Compound & Symmetry & System & Theory & Result \\
\hline
trigonal Nb2 Ru1 & P-3m1, trigonal & at 6 GPa & DFT (PBEsol) & density of electronic states g(E) within roughly 0.2 eV on either side of the Fermi level 0.483 states/eV per atom \\
cubic Fe2 Mn1 Si1 & Fm-3m, cubic & -0.8% biaxial strain in the (110) plane & DFT-LDA & density of electronic states g(E) within roughly 0.2 eV on either side of the Fermi level 1.003 states/eV per atom; average vF 1.357 10⁵ m/s; spin polarisation of the electronic states near the Fermi level 96.00 %; maximum spin magnetic moment on a single atom 2.265 μ_B \\
RhGe2 & Pnnm & - & DFT (r2SCAN) & density of electronic states g(E) within roughly 0.2 eV on either side of the Fermi level 0.341 states/eV per atom; direction-averaged Drude plasma frequency 5.185 eV; orientationally averaged ρλ figure of merit 13.42 10⁻¹⁶ Ω m² \\
tetragonal Cu2 Hf1 Pt1 & P4/mmm, tetragonal & - & DFT (r2SCAN) & density of electronic states g(E) within roughly 0.2 eV on either side of the Fermi level 0.846 states/eV per atom; average vF 3.443 10⁵ m/s \\